Simulation summary

* hexagonal Ti4C3Sb (P6_3/mmc): DFT (r2SCAN) hyperbolic bandwidth 0.00 eV, mean imaginary dielectric constant ε₂ due to interband transitions at wavelengths of 800 to 2500 nm 36
* tetragonal LaCu2Al9 (I4_1/amd): DFT (r2SCAN) hyperbolic bandwidth 0.00 eV, mean imaginary dielectric constant ε₂ due to interband transitions at wavelengths of 800 to 2500 nm 98
* Pt2InSn (P-6m2): DFT (r2SCAN) hyperbolic bandwidth 0.00 eV, mean imaginary dielectric constant ε₂ due to interband transitions at wavelengths of 800 to 2500 nm 12
* tetragonal CaY2Cu3 (P4/mmm): DFT (r2SCAN) hyperbolic bandwidth 0.00 eV, mean imaginary dielectric constant ε₂ due to interband transitions at wavelengths of 800 to 2500 nm 26
* monoclinic Ca2CuGa (P2_1/m): DFT (r2SCAN) hyperbolic bandwidth 0.00 eV, mean imaginary dielectric constant ε₂ due to interband transitions at wavelengths of 800 to 2500 nm 36
* tetragonal Mg8Sb (I4/mmm): DFT (r2SCAN) hyperbolic bandwidth 0.00 eV, mean imaginary dielectric constant ε₂ due to interband transitions at wavelengths of 800 to 2500 nm 61
* CuAg4In (P4/mmm): DFT (r2SCAN) hyperbolic bandwidth 0.00 eV, mean imaginary dielectric constant ε₂ due to interband transitions at wavelengths of 800 to 2500 nm 15
* hexagonal Ba2Zn6Ga3 (P-62m): DFT (r2SCAN) hyperbolic bandwidth 0.00 eV, mean imaginary dielectric constant ε₂ due to interband transitions at wavelengths of 800 to 2500 nm 42